Within DFT-PBE, a neutral barium vacancy in tetragonal BaTiO3 in P4mm (under -2.4% of biaxial strain in the (001) plane, 30-atom cell) is found to have a mean radial displacement of the defect's first coordination shell (positive outward) of 0.062 angstrom and a largest host-atom relaxation distance of 0.110 angstrom.

Within DFT-r2SCAN, a neutral gallium-on-indium antisite defect (site 3 of 3) in InGaAs2 in Amm2 (32-atom cell) is found to have a mean radial displacement of the defect's first coordination shell (positive outward) of -0.135 angstrom and a largest host-atom relaxation distance of 0.146 angstrom.

Within DFT-PBE, a neutral In vacancy (site 1 of 3) in In3Ga2AlN6 in P3m1 (36-atom cell) is found to have a mean radial displacement of the defect's first coordination shell (positive outward) of 0.094 angstrom and a largest host-atom relaxation distance of 0.183 angstrom.

A neutral selenium vacancy (site 2 of 2) in Pb5S2Se3 in C2/m (30-atom cell) was studied in DFT-r2SCAN, where its mean radial displacement of the defect's first coordination shell (positive outward) equals -0.076 angstrom and its largest host-atom relaxation distance equals 0.100 angstrom.

Within DFT-PBEsol, a neutral germanium vacancy in Sn2GeSi in R3m (28-atom cell) is found to have a mean radial displacement of the defect's first coordination shell (positive outward) of -0.363 angstrom and a largest host-atom relaxation distance of 0.444 angstrom.

Within DFT-PBEsol, a neutral molybdenum vacancy in TiMoN2 in P63/mmc (32-atom cell) is found to have a mean radial displacement of the defect's first coordination shell (positive outward) of 0.049 angstrom and a largest host-atom relaxation distance of 0.167 angstrom.

A neutral I-on-Br antisite in CsCaI2Br in Pmmm (30-atom cell) was studied in DFT-PBEsol, where its mean radial displacement of the defect's first coordination shell (positive outward) equals 0.110 angstrom and its largest host-atom relaxation distance equals 0.110 angstrom.

Within PBE+D3(BJ), a neutral sulfur vacancy (site 5 of 8) in NbWMo2S8 in P3m1 (36-atom cell) is found to have a mean radial displacement of the defect's first coordination shell (positive outward) of 0.006 angstrom and a largest host-atom relaxation distance of 0.091 angstrom.